Crystal & Symmetry & Case & Functional & Remark & Isotropic component of the ¹⁷⁷Hf hyperfine tensor [MHz] & ¹⁷⁷Hf anisotropic hyperfine parameter b (A∥ = a + 2b) [MHz] \\
\hline
monoclinic hafnium oxide & P2$_1$/c & Sr atom occupying a Hf lattice site next to a N atom occupying an O lattice site, charge +2, spin 1/2, on the O site with 3 Hf at a mean 2.08 Å, about C1 symmetry, nucleus: Hf with 7 O at 2.05 to 2.25 Å and 1 N at 2.91 Å, 2.91 Å from the atom with the most spin & r2SCAN on HSE06 geometries & the isotropic part lacks core polarization & 22.1 & 1.54 \\
HZO & Pc & Y atom occupying a Zr lattice site next to a C atom occupying an O lattice site, polar orthorhombic phase, Hf and Zr in alternate (001) planes, charge 0, spin 1/2, on the O site with 2 Hf and 1 Zr at a mean 2.11 Å, about C1 symmetry, nucleus: Hf with 6 O at 2.05 to 2.24 Å and 1 C at 2.17 Å, 2.17 Å from the atom with the most spin & r2SCAN on HSE06 geometries & this charge is never the stable one; the isotropic part lacks core polarization & -16.8 & -0.62 \\